Relaxed structures from a DFT study of a Ge vacancy near the interface of SiO2 on Si0.5Ge0.5(001) strained to Si

They can include metastable forms and reference structures, such as a clean host or a free molecule. Learned potentials proposed many of the starting structures, and made any amorphous part.

A periodic cell (Ge43H6O69Si89, charge -2), relaxed in r2SCAN:
207
Lattice="10.8886 0 0 0 10.8886 0 0.5626 0.159 30.5215" pbc="T T T"
O 2.862 8.145 0.139
O 8.374 2.66 0.258
Si 1.693 7.073 0.623
Si 3.938 9.301 0.65
Si 1.33 1.227 0.732
Si 4.403 4.145 0.659
Si 7.281 1.536 0.791
Si 7.51 7.336 0.795
Si 9.144 9.093 0.777
Si 9.445 3.77 0.862
Si 2.804 5.387 1.898
Si 8.334 5.486 2.034
Ge 0.137 8.218 2.002
Ge 5.622 8.214 1.971
Si 2.817 10.858 2.026
Ge 5.72 2.792 2.074
Si 8.28 10.813 2.14
Ge 0.106 2.619 2.19
Ge 4.21 6.753 3.348
Ge 4.22 1.37 3.383
Si 1.529 4.07 3.42
Si 7.024 4.155 3.499
Ge 9.718 6.785 3.494
Si 1.496 9.537 3.462
Si 6.887 9.545 3.513
Ge 9.623 1.256 3.585
Si 2.89 2.752 4.805
Si 2.884 8.175 4.788
Si 8.327 2.761 4.884
Ge 0.218 5.407 4.912
Ge 5.566 5.418 4.875
Si 8.271 8.168 4.858
Ge 5.531 10.879 4.901
Ge 0.147 10.797 4.959
Ge 1.541 1.383 6.25
Ge 6.977 1.375 6.27
Si 4.147 4.096 6.26
Si 9.662 4.078 6.282
Ge 1.689 6.753 6.306
Ge 6.864 6.883 6.321
Si 4.212 9.462 6.266
Si 9.623 9.462 6.304
Ge 5.572 2.777 7.643
Si 8.26 5.433 7.623
Ge 0.199 8.132 7.649
Si 2.865 10.834 7.617
Ge 0.187 2.782 7.7
Si 8.262 10.815 7.682
Si 3.198 5.585 7.82
Ge 5.213 7.941 7.882
Ge 4.186 1.353 9.02
Ge 9.627 1.351 9.04
Si 1.661 4.16 8.975
Ge 9.649 6.763 9.035
Si 1.647 9.416 9.047
Si 6.843 9.448 8.971
Si 6.846 4.212 9.053
Ge 5.224 5.662 10.307
Si 2.881 2.762 10.425
Ge 0.205 5.385 10.412
Si 3.163 8.047 10.388
Si 8.25 8.164 10.361
Ge 5.575 10.869 10.422
Si 8.256 2.814 10.457
Ge 11.069 10.79 10.453
Ge 1.562 1.358 11.821
Ge 6.915 1.405 11.846
Si 4.221 4.097 11.832
Si 9.675 4.098 11.838
Ge 1.628 6.799 11.778
Ge 6.904 6.776 11.773
Si 9.587 9.457 11.772
Si 4.18 9.577 11.848
Si 8.235 10.805 13.145
Ge 11.061 2.735 13.23
Si 2.899 5.394 13.248
Si 8.313 5.435 13.221
Ge 10.992 8.112 13.151
Ge 5.613 8.262 13.186
Ge 5.565 2.807 13.338
Si 2.865 10.903 13.305
Ge 9.611 1.252 14.478
Si 1.458 9.45 14.526
Si 1.577 4.074 14.645
Ge 4.269 6.86 14.589
Si 7.029 4.154 14.703
Ge 9.639 6.787 14.701
Si 6.926 9.551 14.66
Ge 4.17 1.415 14.805
Si 10.935 10.721 15.839
Si 8.373 2.661 15.939
Si 2.803 8.172 15.945
Ge 11.113 5.395 16.07
Ge 5.815 5.71 16.089
Si 8.277 8.238 16.058
Si 3.014 3.002 16.208
Ge 5.619 10.9 16.163
O 1.078 0.871 16.583
Si 10.073 3.612 17.226
Si 4.232 4.61 17.335
Si 3.982 9.601 17.343
Si 9.438 9.754 17.348
Si 7.32 1.171 17.402
Si 1.83 6.583 17.368
Si 0.8 2.009 17.699
O 2.296 2.654 17.711
Ge 6.945 7.182 17.75
O 3.072 5.646 17.904
O 8.418 10.935 17.91
H 3.077 10.543 18.063
O 5.014 3.98 18.63
H 9.646 3.98 18.59
O 6.823 2.014 18.722
O 1.119 7.207 18.705
O 10.003 8.973 18.692
Si 5.347 8.548 18.87
O 11.222 1.224 19.045
Si 6.328 3.412 19.366
O 7.55 4.486 19.43
Si 10.646 7.673 19.423
O 9.603 6.42 19.471
Si 8.014 6.044 19.635
O 5.948 9.841 19.73
O 4.775 7.529 20.047
Si 10.932 1.246 20.622
O 5.859 3.115 20.877
O 11.059 8.138 20.925
O 9.343 1.189 20.997
O 0.678 2.608 21.189
O 7.757 6.338 21.239
Si 5.652 10.409 21.216
O 0.708 10.784 21.248
O 4.658 0.792 21.284
O 3.271 2.973 21.526
Si 4.585 7.676 21.648
Si 4.734 2.348 21.73
O 7.047 10.907 21.843
O 1.608 4.976 21.902
Si 10.94 9.438 21.872
O 3.06 7.28 22.015
Si 8.604 0.257 22.109
Si 1.795 3.356 22.071
O 4.951 9.207 22.062
O 9.358 9.713 22.128
O 5.539 6.682 22.491
Si 7.04 6.118 22.676
Si 2.343 6.081 22.827
O 7.01 4.558 23.142
O 5.233 2.527 23.266
O 0.786 9.165 23.279
O 8.751 0.959 23.551
O 1.533 2.846 23.581
O 3.479 5.248 23.626
O 1.34 6.693 23.929
O 7.741 6.964 23.872
Si 6.225 3.503 24.101
H 1.987 3.261 24.323
Si 0.679 8.07 24.457
O 10.037 7.762 24.79
Si 8.113 1.208 25.007
O 7.228 2.564 24.951
O 5.354 4.362 25.163
Si 3.934 5.12 25.162
Si 8.599 7.218 25.221
O 7.21 10.804 25.433
O 2.761 4.211 25.826
O 4.061 6.579 25.828
O 1.406 8.625 25.768
O 9.351 1.443 26.017
O 8.744 5.812 26.026
O 7.958 8.362 26.182
O 5.444 8.839 26.216
Si 6.892 9.559 26.438
H 2.843 10.605 26.395
O 0.789 2.68 26.68
Si 4.561 7.665 26.927
Si 2.156 9.435 26.952
Si 2.064 3.563 27.139
Si 10.181 2.229 27.158
O 9.38 3.607 27.484
Si 9.001 5.19 27.506
O 3.263 8.395 27.565
O 3.165 2.619 27.841
O 5.325 4.16 27.921
O 6.931 10.176 27.935
O 5.44 6.84 28.014
O 1.077 9.934 28.046
O 1.658 4.773 28.112
O 10.227 6.03 28.179
O 5.414 1.454 28.261
O 7.632 5.363 28.338
O 10.361 1.171 28.373
Si 4.61 2.829 28.539
Si 6.047 5.454 28.614
Si 6.176 0.23 29.026
Si 0.604 5.53 29.082
Si 11.029 10.752 29.092
O 9.922 9.742 29.707
O 1.415 6.723 29.801
O 5.104 10.204 29.823
H 7.787 7.263 29.88
O 7.265 0.913 29.988
O 4.457 3.141 30.114
O 10.9 4.455 30.113
O 5.765 5.391 30.207
H 2.468 2.291 30.259
O 0.995 0.33 30.366

A periodic cell (Ge43H6O69Si89, charge -1, net moment 1 μB), relaxed in r2SCAN:
207
Lattice="10.8886 0 0 0 10.8886 0 0.5626 0.159 30.5215" pbc="T T T"
O 2.861 8.155 0.141
O 8.377 2.664 0.253
Si 4.401 4.138 0.647
Si 1.693 7.078 0.605
Si 3.936 9.314 0.64
Si 1.323 1.242 0.715
Si 7.284 1.536 0.772
Si 9.451 3.774 0.845
Si 7.503 7.342 0.774
Si 9.139 9.096 0.757
Si 2.803 5.388 1.881
Si 8.332 5.491 2.006
Ge 0.133 8.226 1.978
Ge 5.621 8.223 1.956
Si 2.816 10.882 2.01
Ge 5.72 2.782 2.06
Si 8.282 10.816 2.127
Ge 0.104 2.624 2.187
Ge 4.209 6.757 3.32
Ge 4.222 1.376 3.388
Si 1.533 4.073 3.407
Si 1.482 9.561 3.429
Si 7.038 4.143 3.468
Ge 9.715 6.79 3.46
Si 6.884 9.551 3.498
Ge 9.622 1.257 3.575
Si 2.868 8.191 4.735
Si 2.892 2.767 4.809
Ge 5.587 5.42 4.822
Si 8.288 8.181 4.827
Si 8.325 2.753 4.879
Ge 0.19 5.394 4.879
Ge 5.53 10.871 4.902
Ge 0.145 10.806 4.952
Ge 1.551 1.381 6.248
Si 4.193 4.117 6.234
Ge 1.625 6.803 6.23
Si 4.178 9.447 6.242
Ge 6.965 1.379 6.272
Si 9.664 4.07 6.278
Ge 6.905 6.86 6.26
Si 9.611 9.477 6.295
Si 8.27 5.429 7.616
Ge 0.178 8.149 7.645
Si 2.866 10.827 7.621
Ge 0.207 2.794 7.697
Ge 5.574 2.791 7.653
Si 3.138 5.642 7.685
Si 8.231 10.798 7.682
Ge 5.22 7.865 7.768
Ge 4.186 1.356 9.016
Ge 9.625 1.351 9.04
Si 1.682 4.202 8.991
Ge 9.649 6.763 9.031
Si 1.635 9.415 9.049
Si 6.805 9.393 8.983
Si 6.857 4.222 9.061
Si 2.903 2.783 10.425
Ge 11.079 5.387 10.423
Ge 5.333 5.682 10.408
Si 8.26 8.16 10.37
Ge 5.555 10.851 10.419
Si 8.252 2.808 10.465
Si 3.062 8.038 10.464
Ge 11.074 10.803 10.463
Ge 1.576 1.373 11.82
Ge 6.905 1.392 11.843
Si 4.231 4.113 11.85
Si 9.675 4.084 11.848
Ge 1.576 6.777 11.838
Ge 6.966 6.801 11.843
Si 9.588 9.471 11.779
Si 4.176 9.561 11.858
Ge 11.068 2.729 13.241
Ge 10.964 8.123 13.186
Ge 5.613 8.266 13.215
Si 8.229 10.809 13.154
Ge 5.569 2.801 13.347
Si 2.899 5.391 13.275
Si 8.341 5.421 13.261
Si 2.865 10.903 13.31
Ge 9.61 1.25 14.485
Si 1.458 9.454 14.537
Ge 4.271 6.857 14.611
Si 1.578 4.066 14.664
Si 7.032 4.146 14.722
Ge 9.641 6.785 14.743
Si 6.93 9.558 14.679
Ge 4.173 1.411 14.812
Si 10.935 10.725 15.851
Si 8.382 2.657 15.954
Si 2.803 8.175 15.955
Ge 11.12 5.391 16.092
Ge 5.82 5.708 16.105
Si 8.274 8.24 16.08
Si 3.018 2.996 16.223
Ge 5.621 10.904 16.177
O 1.078 0.886 16.576
Si 10.078 3.611 17.246
Si 4.237 4.606 17.35
Si 7.323 1.171 17.418
Si 1.835 6.585 17.384
Si 3.981 9.606 17.352
Si 9.443 9.755 17.366
Si 0.805 2.004 17.715
O 2.303 2.646 17.722
Ge 6.945 7.183 17.768
O 3.078 5.645 17.907
O 8.419 10.933 17.919
H 3.07 10.55 18.06
O 5.019 3.978 18.64
H 9.642 3.983 18.605
O 6.827 2.018 18.729
O 1.124 7.21 18.715
O 10.012 8.973 18.702
Si 5.343 8.552 18.882
O 11.224 1.204 19.046
Si 6.333 3.412 19.382
O 7.553 4.488 19.433
Si 10.651 7.673 19.44
O 9.607 6.42 19.47
Si 8.021 6.042 19.651
O 5.946 9.844 19.733
O 4.764 7.529 20.045
Si 10.938 1.235 20.628
O 5.866 3.112 20.888
O 11.062 8.134 20.939
O 9.348 1.177 20.997
O 0.684 2.605 21.176
O 7.764 6.341 21.247
Si 5.654 10.406 21.226
O 4.665 0.791 21.293
O 0.718 10.778 21.256
O 3.274 2.973 21.516
Si 4.579 7.671 21.65
Si 4.734 2.347 21.739
O 7.054 10.891 21.848
O 1.606 4.97 21.904
Si 10.951 9.436 21.89
O 3.054 7.274 22.013
Si 8.61 0.252 22.116
Si 1.797 3.35 22.067
O 4.949 9.2 22.062
O 9.37 9.71 22.144
O 5.536 6.673 22.479
Si 7.036 6.115 22.681
Si 2.343 6.074 22.83
O 7.012 4.553 23.139
O 5.227 2.531 23.275
O 0.802 9.16 23.291
O 8.754 0.965 23.552
O 1.537 2.831 23.573
O 3.486 5.243 23.621
O 1.347 6.684 23.939
O 7.722 6.964 23.881
Si 6.227 3.504 24.105
H 1.988 3.245 24.316
Si 0.679 8.058 24.463
O 10.032 7.75 24.77
Si 8.111 1.208 25.007
O 7.227 2.564 24.955
O 5.363 4.37 25.166
Si 3.938 5.118 25.158
Si 8.596 7.216 25.219
O 7.208 10.801 25.427
O 2.768 4.2 25.817
O 4.054 6.575 25.831
O 1.383 8.606 25.792
O 9.345 1.437 26.025
O 8.744 5.811 26.028
O 7.967 8.363 26.184
O 5.449 8.831 26.209
Si 6.894 9.555 26.428
H 2.833 10.596 26.368
O 0.786 2.679 26.669
Si 4.561 7.663 26.923
Si 2.156 9.432 26.948
Si 2.062 3.56 27.125
Si 10.181 2.23 27.154
O 9.384 3.608 27.49
Si 8.996 5.188 27.505
O 3.269 8.401 27.565
O 3.154 2.616 27.844
O 5.313 4.162 27.922
O 6.928 10.173 27.928
O 5.436 6.84 28.018
O 1.654 4.779 28.091
O 1.097 9.945 28.058
O 10.216 6.032 28.192
O 5.413 1.458 28.255
O 7.628 5.356 28.34
O 10.37 1.181 28.377
Si 4.602 2.828 28.532
Si 6.043 5.453 28.609
Si 6.177 0.232 29.01
Si 0.607 5.53 29.067
Si 11.034 10.759 29.087
O 9.92 9.746 29.695
O 1.42 6.723 29.789
O 5.106 10.215 29.821
H 7.77 7.268 29.863
O 7.271 0.911 29.975
O 4.451 3.131 30.113
O 10.925 4.452 30.113
H 2.437 2.308 30.231
O 5.765 5.385 30.207
O 0.979 0.328 30.384

A periodic cell (Ge43H6O69Si89), relaxed in r2SCAN:
207
Lattice="10.8886 0 0 0 10.8886 0 0.5626 0.159 30.5215" pbc="T T T"
O 2.85 8.155 0.175
O 8.381 2.659 0.306
Si 1.686 7.073 0.634
Si 1.345 1.206 0.747
Si 4.413 4.145 0.655
Si 3.946 9.298 0.658
Si 7.28 1.534 0.809
Si 7.544 7.32 0.825
Si 9.155 9.098 0.796
Si 9.458 3.771 0.886
Si 2.814 5.391 1.899
Ge 0.137 8.215 2.04
Ge 5.635 8.195 1.965
Ge 5.722 2.802 2.095
Si 8.359 5.481 2.092
Si 2.825 10.838 2.057
Ge 0.133 2.62 2.199
Si 8.279 10.808 2.159
Ge 4.225 1.371 3.401
Si 1.548 4.085 3.425
Ge 4.218 6.751 3.351
Si 7.021 4.164 3.529
Si 1.513 9.516 3.498
Si 6.883 9.521 3.516
Ge 9.634 1.258 3.575
Ge 9.734 6.788 3.564
Si 2.888 2.761 4.814
Si 2.917 8.155 4.827
Si 8.341 2.765 4.875
Ge 5.548 5.43 4.906
Si 8.239 8.167 4.909
Ge 5.545 10.864 4.901
Ge 0.272 5.404 4.965
Ge 0.144 10.792 4.951
Ge 7.006 1.349 6.234
Ge 1.519 1.406 6.223
Si 4.194 4.056 6.293
Si 9.659 4.095 6.273
Si 4.185 9.498 6.302
Si 9.633 9.451 6.297
Ge 1.754 6.764 6.402
Ge 6.817 6.86 6.401
Ge 5.615 2.708 7.627
Si 8.272 5.422 7.636
Si 2.828 10.892 7.603
Ge 0.142 2.76 7.673
Ge 0.187 8.131 7.655
Si 8.307 10.838 7.653
Si 3.124 5.374 7.939
Ge 5.305 8.164 7.991
Ge 4.182 1.354 9.016
Si 6.933 4.093 9.016
Ge 9.647 6.763 9.036
Si 1.545 9.531 9.002
Si 6.93 9.559 9.043
Ge 9.625 1.355 9.051
Si 1.56 4.054 9.063
Ge 5.253 5.456 10.108
Si 3.073 8.239 10.253
Ge 11.065 5.398 10.438
Si 8.26 8.159 10.366
Ge 5.59 10.933 10.449
Si 2.85 2.696 10.454
Si 8.29 2.787 10.474
Ge 11.019 10.816 10.471
Ge 1.677 6.825 11.691
Ge 6.819 6.769 11.659
Si 4.195 4.079 11.783
Si 9.58 9.451 11.784
Si 4.189 9.597 11.808
Ge 1.526 1.329 11.853
Ge 6.932 1.431 11.879
Si 9.661 4.1 11.853
Ge 11.025 8.117 13.114
Ge 5.582 8.24 13.137
Ge 11.047 2.74 13.243
Si 2.914 5.423 13.193
Si 8.241 5.435 13.163
Si 8.228 10.799 13.153
Ge 5.556 2.831 13.327
Si 2.85 10.879 13.296
Ge 9.6 1.25 14.481
Si 1.459 9.435 14.53
Si 1.586 4.097 14.599
Ge 9.616 6.783 14.629
Ge 4.264 6.858 14.576
Si 6.905 9.53 14.626
Si 7.004 4.174 14.702
Ge 4.162 1.406 14.773
Si 10.929 10.718 15.835
Si 8.355 2.669 15.922
Si 2.808 8.165 15.938
Ge 11.092 5.399 16.013
Si 8.271 8.23 16.018
Ge 5.802 5.727 16.09
Ge 5.606 10.889 16.129
Si 3.01 3.005 16.171
O 1.072 0.87 16.567
Si 10.067 3.619 17.188
Si 4.22 4.604 17.322
Si 1.806 6.58 17.34
Si 3.981 9.599 17.336
Si 9.423 9.747 17.328
Si 7.301 1.171 17.38
Si 0.79 2.012 17.685
O 2.281 2.669 17.66
Ge 6.956 7.183 17.74
O 3.032 5.618 17.861
O 8.4 10.931 17.865
H 3.062 10.549 18.025
H 9.646 4.025 18.541
O 5.004 3.977 18.605
O 6.796 2.009 18.69
O 1.095 7.207 18.663
O 9.974 8.956 18.66
Si 5.358 8.562 18.871
O 11.204 1.248 19.031
Si 6.316 3.407 19.354
O 7.544 4.476 19.387
O 9.597 6.41 19.45
Si 10.632 7.669 19.41
Si 8.015 6.025 19.633
O 5.954 9.86 19.71
O 4.792 7.529 20.029
Si 10.93 1.256 20.621
O 5.856 3.123 20.861
O 11.059 8.144 20.896
O 9.342 1.201 20.999
O 0.688 2.614 21.178
O 7.753 6.316 21.225
Si 5.652 10.423 21.206
O 0.706 10.784 21.218
O 4.658 0.804 21.259
O 3.274 2.989 21.517
Si 4.591 7.678 21.637
Si 4.732 2.355 21.725
O 7.047 10.915 21.835
O 1.604 4.981 21.918
Si 10.938 9.442 21.854
O 3.068 7.268 21.992
O 4.945 9.214 22.033
Si 8.605 0.259 22.108
Si 1.798 3.361 22.075
O 9.355 9.712 22.095
O 5.553 6.699 22.483
Si 7.045 6.116 22.677
Si 2.353 6.085 22.834
O 7.001 4.559 23.142
O 5.24 2.523 23.256
O 0.779 9.167 23.26
O 8.76 0.934 23.56
O 1.54 2.834 23.578
O 3.49 5.253 23.633
O 1.367 6.716 23.941
O 7.765 6.96 23.861
Si 6.226 3.497 24.101
H 1.982 3.251 24.325
Si 0.688 8.088 24.456
O 10.052 7.763 24.804
O 7.237 2.56 24.943
Si 8.118 1.204 25.012
O 5.351 4.342 25.173
Si 3.94 5.117 25.17
Si 8.61 7.219 25.219
O 7.212 10.807 25.454
O 2.76 4.221 25.844
O 4.082 6.573 25.842
O 1.41 8.672 25.759
O 9.352 1.444 26.03
O 8.749 5.812 26.031
O 7.957 8.356 26.182
O 5.445 8.846 26.244
Si 6.898 9.557 26.448
H 2.861 10.627 26.442
O 0.792 2.681 26.699
Si 4.561 7.665 26.94
Si 2.164 9.446 26.962
Si 10.182 2.23 27.167
Si 2.067 3.565 27.15
O 9.385 3.609 27.509
Si 9.003 5.191 27.508
O 3.254 8.387 27.574
O 3.166 2.623 27.862
O 5.332 4.163 27.94
O 5.433 6.847 28.046
O 6.944 10.17 27.956
O 1.66 4.764 28.146
O 1.086 9.928 28.075
O 10.226 6.033 28.194
O 5.42 1.454 28.28
O 10.362 1.172 28.392
O 7.638 5.373 28.351
Si 4.616 2.83 28.544
Si 6.054 5.461 28.62
Si 6.184 0.228 29.031
Si 0.601 5.534 29.089
Si 11.034 10.754 29.101
O 9.932 9.74 29.737
O 1.407 6.728 29.826
O 5.114 10.208 29.848
H 7.849 7.197 29.917
O 7.26 0.914 30.018
O 4.468 3.136 30.13
O 10.894 4.482 30.15
O 5.784 5.391 30.226
H 2.524 2.253 30.287
O 0.983 0.329 30.399

A periodic cell (Ge43H6O69Si89, charge +2), relaxed in r2SCAN:
207
Lattice="10.8886 0 0 0 10.8886 0 0.5626 0.159 30.5215" pbc="T T T"
O 2.854 8.142 0.155
O 8.377 2.645 0.284
Si 4.401 4.112 0.623
Si 1.683 7.062 0.584
Si 3.934 9.301 0.616
Si 1.319 1.221 0.702
Si 9.137 9.088 0.748
Si 7.278 1.516 0.769
Si 9.452 3.764 0.841
Si 7.516 7.32 0.766
Si 2.805 5.375 1.855
Ge 5.623 8.203 1.927
Si 8.325 5.47 2.018
Ge 0.132 8.214 1.972
Si 2.812 10.857 2.005
Ge 5.714 2.762 2.067
Si 8.275 10.795 2.131
Ge 0.113 2.614 2.179
Ge 4.205 6.745 3.286
Ge 4.219 1.341 3.384
Si 1.551 4.067 3.384
Si 1.48 9.544 3.425
Si 7.022 4.132 3.472
Ge 9.71 6.784 3.462
Si 6.868 9.517 3.486
Ge 9.62 1.25 3.554
Si 2.879 8.164 4.717
Si 2.879 2.74 4.788
Ge 5.561 5.425 4.809
Si 8.28 8.178 4.828
Si 8.321 2.738 4.859
Ge 0.192 5.358 4.858
Ge 0.136 10.793 4.931
Ge 5.541 10.83 4.914
Ge 1.537 1.376 6.219
Si 4.232 4.064 6.216
Ge 1.588 6.845 6.222
Ge 6.965 1.36 6.253
Si 9.666 4.059 6.253
Ge 6.91 6.799 6.27
Si 4.109 9.448 6.263
Si 9.599 9.474 6.279
Si 2.864 5.374 7.569
Si 8.306 5.402 7.613
Ge 11.028 8.161 7.649
Si 2.837 10.864 7.625
Ge 0.161 2.746 7.66
Ge 5.594 2.751 7.652
Si 8.259 10.822 7.658
Ge 5.437 8.079 7.755
Ge 4.178 1.362 9.015
Si 6.949 4.128 9.025
Ge 9.636 6.767 9.031
Si 1.531 9.516 9.017
Ge 9.618 1.347 9.057
Si 1.568 4.107 9.07
Si 6.888 9.49 9.077
Ge 5.499 5.557 10.322
Si 2.897 2.756 10.445
Si 8.296 8.173 10.4
Ge 5.553 10.906 10.45
Si 8.283 2.782 10.489
Ge 11.034 5.404 10.452
Si 2.885 8.249 10.464
Ge 11.041 10.849 10.499
Si 4.223 4.142 11.804
Ge 1.582 6.785 11.812
Ge 6.956 6.83 11.823
Si 9.599 9.491 11.81
Ge 1.564 1.379 11.854
Ge 6.914 1.417 11.874
Si 9.659 4.085 11.876
Si 4.184 9.591 11.859
Ge 10.979 8.141 13.195
Ge 5.588 8.261 13.21
Si 8.222 10.817 13.175
Ge 11.063 2.743 13.27
Ge 5.568 2.841 13.341
Si 2.921 5.426 13.254
Si 8.315 5.426 13.261
Si 2.855 10.912 13.327
Ge 9.601 1.261 14.5
Si 1.593 4.095 14.646
Ge 4.271 6.863 14.627
Si 1.469 9.455 14.555
Si 7.016 4.17 14.742
Ge 9.633 6.791 14.731
Si 6.92 9.555 14.675
Ge 4.177 1.426 14.802
Si 10.935 10.735 15.861
Si 8.376 2.675 15.961
Si 2.814 8.185 15.97
Ge 11.119 5.401 16.075
Ge 5.82 5.733 16.126
Si 8.27 8.243 16.071
Si 3.019 3.009 16.216
Ge 5.616 10.913 16.167
O 1.076 0.912 16.552
Si 10.083 3.624 17.24
Si 7.315 1.182 17.421
Si 4.236 4.612 17.368
Si 1.826 6.598 17.389
Si 3.982 9.624 17.361
Si 9.44 9.759 17.377
Si 0.803 2.009 17.722
O 2.298 2.665 17.696
Ge 6.96 7.189 17.785
O 3.057 5.638 17.888
O 8.411 10.939 17.893
H 3.055 10.579 18.029
O 5.023 3.982 18.636
H 9.646 4.034 18.584
O 6.811 2.022 18.717
O 1.113 7.225 18.7
O 9.999 8.967 18.691
Si 5.351 8.577 18.899
O 11.21 1.2 19.03
Si 6.333 3.415 19.398
O 7.558 4.486 19.401
O 9.611 6.421 19.457
Si 10.648 7.679 19.456
Si 8.036 6.027 19.671
O 5.95 9.875 19.718
O 4.776 7.537 20.03
Si 10.945 1.244 20.632
O 5.872 3.123 20.895
O 11.067 8.147 20.937
O 9.357 1.195 21.001
O 0.708 2.622 21.13
O 7.771 6.322 21.249
Si 5.659 10.427 21.229
O 0.727 10.784 21.243
O 4.667 0.806 21.28
O 3.285 2.996 21.514
Si 4.585 7.676 21.649
Si 4.734 2.357 21.752
O 7.062 10.91 21.834
O 1.608 4.983 21.904
Si 10.957 9.45 21.897
O 3.062 7.274 21.996
O 4.957 9.208 22.041
Si 8.617 0.264 22.121
Si 1.801 3.363 22.056
O 9.374 9.721 22.131
O 5.548 6.679 22.466
Si 7.039 6.11 22.693
Si 2.352 6.081 22.832
O 7.01 4.552 23.149
O 5.234 2.527 23.282
O 0.802 9.17 23.296
O 1.521 2.821 23.548
O 8.756 0.962 23.562
O 3.496 5.25 23.623
O 1.369 6.702 23.945
O 7.736 6.967 23.876
Si 6.229 3.5 24.119
H 1.976 3.213 24.301
Si 0.688 8.067 24.47
O 10.045 7.742 24.783
Si 8.107 1.2 25.015
O 7.231 2.561 24.969
O 5.362 4.363 25.181
Si 3.937 5.112 25.161
Si 8.606 7.212 25.218
O 7.2 10.795 25.435
O 2.769 4.186 25.818
O 1.386 8.625 25.799
O 4.05 6.559 25.857
O 9.334 1.416 26.047
O 8.739 5.802 26.027
O 7.971 8.352 26.188
O 5.45 8.818 26.225
Si 6.897 9.541 26.424
H 2.844 10.611 26.4
O 0.782 2.664 26.671
Si 4.556 7.655 26.934
Si 2.166 9.436 26.955
Si 2.058 3.545 27.115
Si 10.176 2.221 27.154
O 9.385 3.6 27.509
Si 8.989 5.177 27.497
O 3.269 8.4 27.584
O 3.144 2.603 27.857
O 5.306 4.154 27.937
O 6.937 10.153 27.937
O 1.65 4.756 28.101
O 5.423 6.838 28.052
O 1.111 9.937 28.089
O 10.2 6.023 28.205
O 5.42 1.45 28.256
O 10.373 1.185 28.402
O 7.626 5.349 28.351
Si 4.597 2.813 28.519
Si 6.042 5.447 28.604
Si 6.179 0.219 28.992
Si 0.598 5.517 29.05
Si 11.032 10.755 29.084
O 9.915 9.739 29.704
O 1.407 6.713 29.792
O 5.103 10.213 29.824
H 7.795 7.214 29.863
O 7.258 0.888 29.996
O 4.452 3.098 30.119
O 10.93 4.459 30.138
H 2.448 2.279 30.222
O 5.781 5.361 30.222
O 0.949 0.306 30.423
